DFT results

## (0 1 0) Sc₃NO₃ surface (space group P2₁/m, monoclinic), 7.8 Å slab
DFT (PBEsol) results
CBM depth below vacuum: 3.10 eV

## Pb2CdO2I2, sheet
DFT (LDA) results
CBM depth below vacuum: 3.53 eV

## (1 1 0) AgNaC₂ surface (space group P4/mmm, tetragonal), 13.1 Å slab
PBEsol+D3(BJ) results
CBM depth below vacuum: 3.86 eV

## (1 0 0) MgBa₂B₂S₆ surface (space group C2/m, monoclinic), 9.9 Å slab
hybrid DFT (HSE06) results
CBM depth below vacuum: 2.08 eV

## Pb₂SrO₂Cl₂ (space group C2/m, monoclinic), sheet, layer count 1
TASK results
CBM depth below vacuum: 1.65 eV

## (1 1 0) LiCsSeO₄ surface (space group F4̄3m, cubic), 5.8 Å slab
hybrid DFT (HSE06) results
CBM depth below vacuum: 0.81 eV

## MoO2, (111) film, about 8 Å thick, with S for the outermost O
DFT (r2SCAN) results
remark: doubtful: the cell isn't fully relaxed
CBM depth below vacuum: 5.14 eV

## Cs2PbBrI3 (space group Immm), (001) surface, 9.5 Å film
hybrid DFT (HSE06) results
CBM depth below vacuum: 2.95 eV

## (101̄0) RhNaRb₂Br₆ surface (space group P3̄m1, trigonal), 12.7 Å slab
HSE12s results
CBM depth below vacuum: 3.20 eV

## GaAl2N3 (space group P31m), (10-10) surface, 4.7 Å film
DFT (PBEsol) results
CBM depth below vacuum: 3.76 eV

## (1 1 0) cesium iodate surface (space group Pmn2₁, orthorhombic), 15.0 Å slab
DFT (r2SCAN) results
CBM depth below vacuum: 2.35 eV

## (112̄0) Hg₃Cd₂S₂Te₃ surface (space group R3m, rhombohedral), 6.6 Å slab
DFT (PBEsol) results
CBM depth below vacuum: 4.22 eV

## BaSn2O3 (space group Imma), (001) surface, 15.4 Å film
hybrid DFT (HSE06) results
CBM depth below vacuum: 3.02 eV

## (0 0 1) trirutile Bi₂MgO₆ surface, 9.8 Å slab
HISS+SOC results
CBM depth below vacuum: 5.91 eV

## (1 0 1) cadmium oxide surface (space group I4/m, tetragonal), 10.4 Å slab
DFT (LDA) results
CBM depth below vacuum: 5.20 eV

## Zr₂Hf₃S₄Se₆, sheet
r2SCAN+rVV10 results
CBM depth below vacuum: 5.12 eV

## (1 0 0) Li₄OBr₂ surface (space group I4/mmm, tetragonal), 3.9 Å slab
DFT (r2SCAN) results
CBM depth below vacuum: 1.47 eV

## (0 0 1) lithium superoxide surface (space group Pa3̄, cubic), 9.6 Å slab
r2SCAN+D4 results
CBM depth below vacuum: 4.71 eV

## (0 0 1) CrLiGe₂O₆ surface (space group C2/c, monoclinic), 10.2 Å slab
DFT (r2SCAN) results
CBM depth below vacuum: 4.91 eV

## TiSiC2 (space group P-4m2), (100) surface, 11.1 Å film
DFT (r2SCAN) results
CBM depth below vacuum: 3.84 eV

## (112̄0) MgAs₂O₆ surface (space group P3̄1m, trigonal), 9.6 Å slab
hybrid DFT (HSE06) results
CBM depth below vacuum: 4.80 eV

## (0 1 0) FrSeO₂F surface (space group P2₁/m, monoclinic), 16.5 Å slab
BEEF-vdW results
CBM depth below vacuum: 2.94 eV

## Ge₄Se₃Te (space group P2₁/m, monoclinic), sheet, 2-layer slab
r2SCAN+rVV10 results
CBM depth below vacuum: 3.57 eV

## (112̄0) AlInO₃ surface (space group R3c, rhombohedral), 5.1 Å slab
HISS results
CBM depth below vacuum: 3.87 eV